DFT results

InAu2Bi (P-6m2, No. 187), point defect Ag_In, 12.5% Ag
functional: PBEsol
mean density of states in a window of roughly ±0.4 eV centred on EF: 0.314 states/eV per atom

WNbSe2Te2 (P3m1, No. 156), point defect V_Nb^{0}, 24-atom cell
functional: PBE+D3(BJ)
mean density of states in a window of roughly ±0.4 eV centred on EF: 0.295 states/eV per atom

rock-salt NbC (Fm-3m), neutral Nb vacancy, 54-atom cell
functional: PBEsol
mean density of states in a window of roughly ±0.4 eV centred on EF: 0.333 states/eV per atom

(010) orthorhombic nickel germanide surface (Pnma, No. 62), 5.2 Å film
functional: LDA
mean density of states in a window of roughly ±0.4 eV centred on EF: 0.576 states/eV per atom

TiPtSe2Te2 (Pm, No. 6), point defect P_Se (next to 1 Pt and 2 Ti), 1 in 8
functional: r2SCAN+rVV10
mean density of states in a window of roughly ±0.4 eV centred on EF: 0.229 states/eV per atom

RuPt2NiAl4 (Pmmm, No. 47)
functional: PBEsol
mean density of states in a window of roughly ±0.4 eV centred on EF: 0.359 states/eV per atom
arithmetic mean of the Voigt and Reuss shear moduli: 64.87 GPa
VRH Young's modulus: 175.7 GPa
VRH Poisson's ratio: 0.354
aggregate compressional wave velocity VP: 5.293 km s⁻¹
S-wave velocity of the polycrystalline material: 2.516 km s⁻¹

NbMoS2Se2 (P-6m2, No. 187), point defect Cl_S, 1 in 8
functional: GFN1-xTB (tight binding)
mean density of states in a window of roughly ±0.4 eV centred on EF: 0.458 states/eV per atom

Ga2Al2NSb3 (P-4m2, No. 115)
functional: PBEsol
mean density of states in a window of roughly ±0.4 eV centred on EF: 0.198 states/eV per atom

EuCuAs (P63/mmc, No. 194), point defect V_As^{0}, 24-atom cell
functional: LDA
remark: doubtful
mean density of states in a window of roughly ±0.4 eV centred on EF: 1.351 states/eV per atom
spin polarization near EF: 74.11 %

rock-salt titanium nitride
functional: LDA
mean density of states in a window of roughly ±0.4 eV centred on EF: 0.429 states/eV per atom

potarite (PdHg) (P4/mmm, No. 123), point defect V_Hg^{0}, 32-atom cell
functional: PBE
mean density of states in a window of roughly ±0.4 eV centred on EF: 0.288 states/eV per atom

Ni2ZnGe (Fm-3m, No. 225), point defect V_Ni^{0}, 32-atom cell
functional: LDA
mean density of states in a window of roughly ±0.4 eV centred on EF: 0.514 states/eV per atom